Simulation summary

Crystal, Symmetry, Method, Eg^dir − Eg (DD-r2SCANH) [eV]
Zr2ZnAg2F14, C2/m, DD-r²SCANH with spin-orbit coupling, 0.40
SrAl2S4, Cccm, DD-r²SCANH with spin-orbit coupling, 0.02
NbLuBa2O6, C2/m, DD-r²SCANH with spin-orbit coupling, 0.00
BaCsCl3, Pnma, DD-r²SCANH with spin-orbit coupling, 0.00
delafossite CuAlO2, R-3m, DD-r²SCANH with spin-orbit coupling, 0.49
Rb5Lu(O2)4, I-4, DD-r²SCANH with spin-orbit coupling, 0.11
antifluorite Na2O, -, DD-r²SCANH, 0.00
AlCsF3, Fm-3m, DD-r²SCANH with spin-orbit coupling, 0.26